2H-tungsten diselenide (space group P6<sub>3</sub>/mmc, hexagonal) by HSE06 + SOC -> intrinsic carrier density at 600 K 1.4e+14 per cm³
altaite (lead(II) telluride), Te vacancy by DD-RSH-CAM (remark: further charges may be stable) -> transition level (0/2+) above E<sub>v</sub> 0.68 eV, transition level (0/2+) below E<sub>c</sub> 0.25 eV